DFT results

| Compound | Space group | Theory | Mean electron effective mass [m_e] |
|---|---|---|---|
| Li2MgSiSe3S | P1, No. 1 | N12 | 0.53 |